First-principles data

According to r²SCAN, Mn substituting for Sc at the coincidence interface of Al3Sc(111) with Ti-terminated TiN(111) (substituting for Sc 1.3 Å from the interface plane, one solute atom per 0.87 nm², matched at 1:4 surface cells, rotated by 0°, TiN strained by -3.4% and -3.4%) (remark: not checked against measurements; an idealized interface, with no sites tried inside the TiN) has a segregation energy relative to a substitutional site in bulk Al₃Sc (negative = favorable segregation) of -0.88 eV.